Calculated properties

Task: estimate the TASK result for AcHO2(100) surface (space group #11) (d_slab = 8.7 Å) (remark: doubtful: the result may have an error that comes from the set-up or the analysis).
Answer: calculated Eg 4.2 eV

Q: What does hybrid DFT (HSE06) give for SrBaPBr(11-20) surface (space group #160) (d_slab = 9.0 Å)?
A: The EA is 1.8 eV.